First-principles data

Formula & Symmetry & Method & Result \\
\hline
Mg$_2$Si & P4/nmm, no. 129 & r2SCAN meta-GGA & mean Bader effective charge Q$_B$ of Mg 1.53 e; mean Bader effective charge Q$_B$ of Si -3.07 e \\
Ir$_6$WNb & P$\bar{6}$m2, no. 187 & r2SCAN meta-GGA & mean Bader effective charge Q$_B$ of Nb 1.65 e; mean Bader effective charge Q$_B$ of W 1.34 e; mean Bader effective charge Q$_B$ of Ir -0.50 e \\
PdMoNb$_2$ & P4/mmm, no. 123 & r2SCAN meta-GGA & mean Bader effective charge Q$_B$ of Nb 0.83 e; mean Bader effective charge Q$_B$ of Mo -0.52 e; mean Bader effective charge Q$_B$ of Pd -1.15 e \\
ZrCrB2 & Amm2 & r2SCAN meta-GGA & mean Bader effective charge Q$_B$ of Zr 1.51 e; mean Bader effective charge Q$_B$ of Cr 0.49 e; mean Bader effective charge Q$_B$ of B -1.00 e \\
Ag3ReBr8 & C222 & r²SCAN+rVV10 & mean Bader effective charge Q$_B$ of Ag 0.58 e; mean Bader effective charge Q$_B$ of Re 1.49 e; mean Bader effective charge Q$_B$ of Br -0.40 e \\
La3Pd2Ga3 & P-62m & r2SCAN meta-GGA & mean Bader effective charge Q$_B$ of La 1.38 e; mean Bader effective charge Q$_B$ of Pd -1.15 e; mean Bader effective charge Q$_B$ of Ga -0.62 e \\
NaBe$_2$BO$_3$F$_2$ & C2, no. 5 & r2SCAN meta-GGA & mean Bader effective charge Q$_B$ of Na 0.92 e; mean Bader effective charge Q$_B$ of Be 1.77 e; mean Bader effective charge Q$_B$ of B 2.43 e; mean Bader effective charge Q$_B$ of O -1.69 e; mean Bader effective charge Q$_B$ of F -0.90 e \\
CsZnSnCl5 & C2/c & r²SCAN+rVV10 & mean Bader effective charge Q$_B$ of Cs 0.88 e; mean Bader effective charge Q$_B$ of Zn 1.18 e; mean Bader effective charge Q$_B$ of Sn 1.37 e; mean Bader effective charge Q$_B$ of Cl -0.69 e \\
SnCaSe$_2$F & P4/nmm, no. 129 & r²SCAN+rVV10 & mean Bader effective charge Q$_B$ of Ca 1.61 e; mean Bader effective charge Q$_B$ of Sn 1.09 e; mean Bader effective charge Q$_B$ of Se -0.92 e; mean Bader effective charge Q$_B$ of F -0.85 e \\
SrBa$_3$Te$_2$O$_9$ & P$\bar{3}$m1, no. 164 & r2SCAN meta-GGA & mean Bader effective charge Q$_B$ of Ba 1.62 e; mean Bader effective charge Q$_B$ of Sr 1.59 e; mean Bader effective charge Q$_B$ of Te 2.77 e; mean Bader effective charge Q$_B$ of O -1.33 e \\
CsAuF6 & R-3 & r2SCAN meta-GGA & mean Bader effective charge Q$_B$ of Cs 0.97 e; mean Bader effective charge Q$_B$ of Au 2.21 e; mean Bader effective charge Q$_B$ of F -0.53 e \\
Pd$_2$Mg$_5$ & P6$_3$/mmc, no. 194 & r2SCAN meta-GGA & mean Bader effective charge Q$_B$ of Mg 1.42 e; mean Bader effective charge Q$_B$ of Pd -3.56 e \\
ReKCl$_6$ & F$\bar{4}$3m, no. 216 & r²SCAN+rVV10 & mean Bader effective charge Q$_B$ of K 0.89 e; mean Bader effective charge Q$_B$ of Re 1.99 e; mean Bader effective charge Q$_B$ of Cl -0.48 e \\
ZnCuPtNb & F$\bar{4}$3m, no. 216 & r2SCAN meta-GGA & mean Bader effective charge Q$_B$ of Nb 1.38 e; mean Bader effective charge Q$_B$ of Pt -1.46 e; mean Bader effective charge Q$_B$ of Cu -0.21 e; mean Bader effective charge Q$_B$ of Zn 0.30 e \\
Na4Ce2Br9 & P-3c1 & r²SCAN+U & mean Bader effective charge Q$_B$ of Na 0.88 e; mean Bader effective charge Q$_B$ of Ce 1.80 e; mean Bader effective charge Q$_B$ of Br -0.79 e \\
ZrNiRuAl & F-43m & r2SCAN meta-GGA & mean Bader effective charge Q$_B$ of Zr 1.56 e; mean Bader effective charge Q$_B$ of Ni -0.92 e; mean Bader effective charge Q$_B$ of Ru -2.07 e; mean Bader effective charge Q$_B$ of Al 1.43 e \\
Hf$_2$Mg$_2$SrO$_7$ & I4/mmm, no. 139 & r2SCAN meta-GGA & mean Bader effective charge Q$_B$ of Sr 1.65 e; mean Bader effective charge Q$_B$ of Mg 1.75 e; mean Bader effective charge Q$_B$ of Hf 2.68 e; mean Bader effective charge Q$_B$ of O -1.50 e \\
InYTeO$_6$ & P312, no. 149 & r2SCAN meta-GGA & mean Bader effective charge Q$_B$ of Y 2.35 e; mean Bader effective charge Q$_B$ of In 1.99 e; mean Bader effective charge Q$_B$ of Te 3.44 e; mean Bader effective charge Q$_B$ of O -1.30 e \\
Pt$_4$Tm$_5$ & Pnma, no. 62 & r2SCAN meta-GGA & mean Bader effective charge Q$_B$ of Tm 1.62 e; mean Bader effective charge Q$_B$ of Pt -2.02 e \\
Sn$_6$Au$_5$ & C2/m, no. 12 & r2SCAN meta-GGA & mean Bader effective charge Q$_B$ of Au -0.82 e; mean Bader effective charge Q$_B$ of Sn 0.69 e \\
BaAu2As2 & C2/m & r2SCAN meta-GGA & mean Bader effective charge Q$_B$ of Ba 1.37 e; mean Bader effective charge Q$_B$ of Au -0.40 e; mean Bader effective charge Q$_B$ of As -0.29 e \\
YCo9Al2 & P4/mbm & r2SCAN meta-GGA & mean Bader effective charge Q$_B$ of Y 1.68 e; mean Bader effective charge Q$_B$ of Co -0.54 e; mean Bader effective charge Q$_B$ of Al 1.59 e \\
CoW$_4$Ti$_9$ & P6$_3$/mmc, no. 194 & r2SCAN meta-GGA & mean Bader effective charge Q$_B$ of Ti 1.00 e; mean Bader effective charge Q$_B$ of W -1.61 e; mean Bader effective charge Q$_B$ of Co -2.58 e \\
C$_{18}$H$_8$F$_2$S$_2$ & P2$_1$/c, no. 14 & r²SCAN+rVV10 & mean Bader effective charge Q$_B$ of C 0.02 e; mean Bader effective charge Q$_B$ of H 0.06 e; mean Bader effective charge Q$_B$ of S 0.23 e; mean Bader effective charge Q$_B$ of F -0.69 e \\